hexagonal SnCuNi<sub>2</sub> (space group P6<sub>3</sub>/mmc); LDA; E<sub>form</sub>: -0.05 eV atom⁻¹
Sr2ZnGe3 (space group Cm); PBEsol; E<sub>form</sub>: -0.47 eV atom⁻¹
trigonal Mo<sub>2</sub>Ti<sub>2</sub>S<sub>5</sub>Se<sub>3</sub> (space group P3m1), [11-20], [1-100] shear strain component = +2.25%; r2SCAN+D3(BJ) (remark: without LO-TO splitting); highest Γ-point phonon frequency: 446 cm-1
YAlO3 (space group Imma), -2% uniaxial strain along [100]; r2SCAN; maximum first-shell bond length around yttrium: 2.337 angstrom; mean ε<sub>trans</sub>: 0.426 %